Co5Zr (space group F-43m, no. 216), uniaxially strained by -3.6% along [111] / HSE06 / calculated E_gap 0.00 eV